Computed values

Calculations on the Au_Ga defect in GaN (charge +1, spin 3/2, about C3v symmetry, nucleus: Ga with 4 N at 1.93 to 1.95 Å, 3.24 Å from the atom with the most spin, mean of 6 alike) with PBEsol on HSE06 geometries yield a quadrupole coupling eQVzz/h of ⁶⁹Ga of 8.95 MHz and a net spin on the atom (in its Voronoi cell) of 0.007 electrons.